Calculated properties

Calculations on a free-standing (011) film of 4 cation layers cut from polar orthorhombic (Pmn21) HfO2 (indexed on a 3.4 × 5.1 × 3.8 Å cell, bare, faces named by its polarization as cut) with r2SCAN on r2SCAN+rVV10 geometries (remark: not checked against measurements) yield an energy of the crystal that it was cut from relative to the bulk monoclinic (P21/c) phase of 125.0 meV per cation.

Calculations on interstitial O at the coincidence interface of tetragonal MoSi2(110) with bcc Ta(110) (one impurity atom per 1.06 nm², near-coincidence match of 3:7 surface cells, in-plane rotation 24.7°, misfit accommodated by straining the tantalum 1.4% and -3.1%) with DFT-r2SCAN (remark: not checked against measurements; an idealized interface, with no sites tried inside the Ta) yield a segregation energy from an interstitial site in bulk MoSi2 (negative if bound) (most stable site) of -5.12 eV.

With scalar-relativistic r2SCAN, we obtain for an isolated pair of neutral Pd and Ir atoms (lowest electronic state found, head-on collision, by centre-of-mass energy) (remark: not checked against measurements; lacks spin-orbit coupling, which matters here) a distance of closest approach (at 1 eV) of 1.861 Å, a distance of closest approach (at 3 eV) of 1.784 Å, a distance of closest approach (at 10 eV) of 1.631 Å, a distance of closest approach (at 30 eV) of 1.437 Å and a distance of closest approach (at 100 eV) of 1.193 Å.

With r2SCAN+rVV10, we obtain for aniline adsorbed on hydroxylated α-Al2O3(0001), with 15.3 bridging OH per nm² (coverage 0.73 × 10¹⁴ cm⁻², molecular state) a deformation energy of the surface of 0.05 eV, a deformation energy of the adsorbate of 0.02 eV, an interaction energy of the deformed adsorbate and surface of -0.81 eV and a nonlocal dispersion term of the adsorption energy of -0.39 eV.

With DFT-r2SCAN, we obtain for a N self-interstitial (Nᵢ) in w-aluminium nitride (charge -1, atom: Al with 5 N at 1.86 to 2.00 Å, 2.0 Å from the defect) a Bader charge of Al (ground state) of 2.42 e and a change in the Bader charge of Al (from the perfect crystal) of 0.02 e.

Calculations on PH3 adsorbed on Si-terminated MnP-type RhSi(011) (axes b < a < c) with rev-vdW-DF2 yield a zero-point energy change on adsorption of 0.1 eV, a net Bader charge on the adsorbate of 0.16 e, a work function change on adsorption (one adsorbate per 1.58 nm²) of -0.30 eV and a highest harmonic wavenumber of the adsorbate of 2339 cm-1.

Calculations on CH₃CH₂CH₃ adsorbed on θ-CuAl₂(001) with Al termination with r2SCAN+rVV10//rev-vdW-DF2 (remark: the same calculation in rev-vdW-DF2 missed its lab check) yield an adsorption energy (negative if bound) of -0.27 eV and a formation energy (against CH4(g) and H2(g)) of 1.24 eV.

Calculations on AlH3(NMe3) adsorbed on bare Mo(110) (coverage 0.89 per nm², intact) with vdW-DF2 (remark: the same calculation in r2SCAN+rVV10 missed its lab check; at best metastable, as a reacted form is lower in r2SCAN+rVV10) yield an adsorption energy (negative if bound) of -2.41 eV.

With scalar-relativistic MP2, we obtain for an isolated system of two neutral beryllium atoms (lowest electronic state found, head-on collision, vs. center-of-mass energy) (remark: not checked against measurements) a distance of closest approach (at 1000 eV) of 0.1267 Å and a distance of closest approach (at 3000 eV) of 0.0567 Å.

With HSE06 on r2SCAN geometries, we obtain for an O atom (bonded to 2 In and 1 Ga; to 3 In and 1 Ga without the defect; 3.46 Å from the defect) at interstitial H (charge +1; as a hydroxyl; nearest metals Zn at 2.6 Å, Zn at 2.6 Å, Zn at 2.7 Å, In at 2.9 Å and Ga at 3.1 Å) in amorphous InGaZnO4 (cooled at 270 K/ps) (remark: such values missed their lab check; a learned potential made the glass) a quadrupole coupling C_Q of ¹⁷O of 3.64 MHz.

With B3LYP-D4/C-PCM, we obtain for the aqueous cleavage of the Si-Si bond of Si(OH)3-SiH3 (a cluster model of silicon) by HF with acetic acid (3 further explicit waters, etchant at 1 mol/L, its parts already together, associative path) (remark: this method missed its lab check) a Gibbs energy rise at 25 °C (between the two points that set ωB97M-V's barrier) of 86.6 kJ/mol.

With PBE0-D4//rev-vdW-DF2, we obtain for solid Cu(C13H25N2)(C8H18Si2) (C13H25N2 has SMILES CC(=CC(C)=NCC(C)C)[N-]CC(C)C, C8H18Si2 has SMILES C[Si](C)(C)C#C[Si](C)(C)C) (molecular crystal, space group P-1, 2 formula units per primitive cell) (remark: the same calculation in rev-vdW-DF2 missed its lab check on differences between like compounds) a static sublimation energy (no vibrations) of 124.3 kJ/mol, a sublimation enthalpy at 298 K of 120.7 kJ/mol and a D4 dispersion part of the static sublimation energy of 147.2 kJ/mol.

With rev-vdW-DF2, we obtain for scission of surface-bound CH₂C(O)CHN(CH₂)CH₂O into surface-bound CH₂NCHC(CH₂)O and HCHO on Cu(111) (remark: not checked against measurements) a reaction energy (each species adsorbed separately) of 0.73 eV.

Calculations on splitting of chemisorbed SiI₃CH₃ into adsorbed SiI₂CH₃ and an iodine adatom on Si-terminated TaSi₂(101̄2) with harmonic transition-state theory on RPBE//rev-vdW-DF2 (remark: the surface itself rearranges) yield a log10 of the backward rate constant in s⁻¹ (300 °C, per site at unit coverages) of 1.4.

Calculations on the gas-phase ion-pair formation e⁻ + SiFCl2Br → SiCl2Br⁺ + F⁻ + e⁻ with B2GP-PLYP-D3(BJ)//ωB97X-D3(BJ) (remark: not checked against measurements) yield a thermochemical threshold energy at 0 K of 10.84 eV.

With r2SCAN-D4//ωB97X-D3(BJ), we obtain for the gas-phase silylation Ru(CH3)Cp(CO)2 + Si2H6 → Ru(SiH3)Cp(CO)2 + SiH3CH3 (remark: not checked against measurements) a reaction enthalpy at 298 K of -120.0 kJ/mol.

With scalar-relativistic MP2, we obtain for an isolated pair of neutral Mn and Hf atoms (lowest electronic state found, spin-unrestricted) (remark: unlike r2SCAN's) a net number of unpaired spins (0.4 Å apart) of 1.

Calculations on the reaction Si-H + H2O → Si-OH + H2 of one molecule with one Si-H bond in hydrogenated amorphous silicon nitride (SiN:H) with 20% H (modelled as Si44N62H26) (at one 1.48 Å bond picked as typical, with the attacked Si bonded to H at 1.48, N at 1.73, N at 1.74 and N at 1.81 Å, and the leaving H to 1 Si) with r2SCAN on r2SCAN+rVV10 geometries (remark: barely checked against measurements; the glass is a bond-switching model; probably about 0.2 eV too low, to judge by coupled cluster on molecules) yield a transition-state energy (relative to the free gas and the empty glass) of 1.88 eV and an activation barrier (from the molecule's lowest state beside the bond) of 2.35 eV.

Calculations on the etch step (*Si)3SiH + F2(g) → (*Si)3SiF + HF(g) (F2 replacing H) on Si(111), with one H on each top Si atom (1.15 nm² cell) with r2SCAN+rVV10 (remark: not checked against measurements) yield a reaction energy (from the separated reactants to the separated products) of -6.65 eV, a reaction energy (from the separated reactants to the adsorbed products, before desorption) of -6.79 eV and a desorption energy of the gaseous product of 0.14 eV.

Calculations on the 180° DW on (112̄0) in wurtzite-type LiI (armchair inversion domain boundary) with r2SCAN+rVV10 (remark: not checked against measurements; small changes of the gap are unreliable) yield a computed band gap (of a single domain, on the supercell's k-mesh) of 5.04 eV, a computed band gap (with the walls, on the supercell's k-mesh) of 5.00 eV, a valence band edge relative to a single domain's of 0.04 eV and a conduction band edge relative to a single domain's of 0.00 eV.

Calculations on loss of the cyclo-CCHCHCHCH ligand from Ru(cyclo-CCHCHCHCH)(C₂H₅)(CO)₂* to the Ru(0001) surface, leaving Ru(C₂H₅)(CO)₂* with harmonic transition-state theory on rev-vdW-DF2 (remark: this method missed its lab check on barriers; a ligand is bound by another atom than usual) yield a log10 of the forward rate constant in s⁻¹ (200 °C) of 1.2, a log10 of the forward rate constant in s⁻¹ (300 °C) of 3.3 and a log10 of the forward rate constant in s⁻¹ (400 °C) of 4.7.

Calculations on atomic fluorine adsorbed on a freestanding monolayer of gray arsenic with r2SCAN+rVV10 yield a most stable charge with Fermi level in mid gap of 0.00 e.

Calculations on a Si dangling bond (backed by one Ge, one O and one Si) near the interface of SiO2 on Si0.5Ge0.5(001) strained to Si (0.7 Å into the Si0.5Ge0.5 from interface 2, total charge +1, reaction: among the atoms of Si-H + H on an anion, a step that breaks O-H and forms H-H) with HISS (remark: one path at one site in one model; the H2 is bound to the site; the same calculation in HSE06 missed its lab check) yield an energy of the initial state relative to the neutral dangling bond alone, H2 in the gas and a hole at the valence edge of Si0.5Ge0.5 of 0.10 eV and an energy of the final state relative to the neutral dangling bond alone, H2 in the gas and a hole at the valence edge of Si0.5Ge0.5 of 0.29 eV.

With PBE0-D3(BJ)//ωB97X-D3(BJ), we obtain for the gas-phase electron-impact dissociative ionization GeCl₂(CO) + e⁻ → Cl⁺ + GeCl(CO) + 2e⁻ (remark: not checked against measurements) a thermochemical threshold energy at 0 K of 16.58 eV.